Computed values

compound & symmetry & functional & VBM depth below vacuum [eV] \\
\hline
(010)-oriented La$_{2}$SbN surface & C2/c & r²SCAN+rVV10 & 3.8 \\